Calculations on In substituting for Hg in HgZnSeTe in R3m (1 in 7) with SevenNet-0 (machine-learned potential) yield a substitutional energy of -0.7 eV.
Calculations on HfWC in P3m1 with DFT (LDA) (remark: doubtful: it includes the strain energy of another functional's geometry) yield a heat of formation of -0.4 eV/atom.
Calculations on a neutral In-on-As antisite (site 2 of 2) in In4BAs2Sb3 in Cm (30-atom cell, from the pure elements) with DFT (r2SCAN) (remark: doubtful: it includes the strain energy of another functional's geometry) yield an E_form of 2.2 eV.
Calculations on a neutral missing Au atom (site 3 of 3) in Au₅CuSn₆ in #164 (cell size N_atoms = 36) with DFT (r2SCAN) yield a mean outward NN displacement Δr around the defect of -0.116 Å and a largest displacement of a host atom of 0.150 Å.
In the lab, WN (phase not stated) shows a work function of 5 eV. With DFT (LDA), we obtain for the (11-20) surface of δ-WN in P-6m2 (5.7 Å film) a work function of 4.8 eV.
Calculations on a (1 1 0) slab of ordered PbTe₀.₅Se₀.₅ in #26 (12.9 Å thick film) with DFT (LDA) yield an electron affinity of 4.2 eV.
With DFT-PBEsol, we obtain for a (0 0 1) slab of CaI₂ in #58 (6.8 Å thick film) an electron affinity of 2.4 eV.
Calculations on Sb substituting for Mo (next to 6 Se) in MoSeTe in P-6m2 (1 in 8) with DFT-PBE (remark: doubtful) yield a net magnetic moment of the simulation cell (spin only) of 0.000 Bohr magnetons and a largest local magnetic moment (spin contribution) of 0.000 Bohr magnetons.
Calculations on Nb₄CN₂ in #119 with DFT-PBEsol yield a lattice parameter along the a axis of 4.379 Å and a lattice parameter c of 8.694 Å.
Calculations on ZnSiSb2 in R3m with DFT-PBEsol yield a density of electronic states g(E) within roughly 0.2 eV on either side of the Fermi level of 0.218 states/eV per atom and a Fermi-surface average of vF of 4.548 10⁵ m/s.
Calculations on PbSnSe₂Te in #160 with r²SCAN+rVV10 yield a mean atomic volume of 29 Å³ per atom.
Calculations on a (0 1 0) slab of monoclinic TiO (6.1 Å thick film) with DFT (r2SCAN) yield a computed electronic band gap of 0.0 eV.